Crystal, System, Functional, Remark, Result
one added water molecule (whole or as two hydroxyls) in amorphous InGaZnO4, "mean over sites beside voids, Fermi level at the conduction band minimum, against water vapour", DFT-r2SCAN, "a learned potential made the glass; not checked against measurements, and a related check on crystals missed; without dispersion", "formation energy (charge 0, as two hydroxyls) -1.14 eV; formation energy (charge 0, as a whole molecule) -0.81 eV"
Si–N bond cleavage in the silicon nitride cluster model Si(NH2)2F-NHSiH3 by F⁻ with NH4⁺ in aqueous solution, "3 further explicit waters, etchant at 1 mol/L, its parts already together, associative path", ωB97M-V/SMD//B3LYP-D4, "this method missed its lab check; probably overstates the barrier, as another protonated group would leave first; ωB97M-V's Si-N barriers are far below those from measured etch rates", Gibbs energy of activation at 25 °C taken as the largest increase from the reactants or any preceding minimum on or off the reaction path 41.0 kJ/mol; per-bond log10 TST rate (rate in s⁻¹) for 1 M preassociated etchant at T = 25 °C 5.6
amorphous HfO2 with 6.7 OH groups/nm², "As atom (bonded to 3 H, and to Hf of the surface) of intact adsorbed AsH3, coverage 0.84 per nm²", HSE06 ΔSCF on r2SCAN+rVV10 geometries, "its lab check passed, but had no case like this; one small patch, and a learned potential made the glass; its calibration, in a metal, may not carry over", "As 3d5/2 core-level binding energy (CLBE, from the surface's pre-adsorption vacuum level, aligned to one measured peak) 47.85 eV"
a-Ta2O5, "reaction Ta-O + H2 → Ta-H + H-O of one molecule with one Ta-O bond, mean over 3 typical bonds", PBE0-D3(BJ) on r2SCAN+rVV10 geometries, the same calculation in r2SCAN+rVV10 missed its lab check on reaction energies; a learned potential made the glass; the search is unsure in glasses with a metal; reducing the cations instead may be far more favourable; at some sites the attacked bond doesn't fully break, "ΔE_rxn (vs. free molecule + empty glass, negative = favourable) 1.24 eV"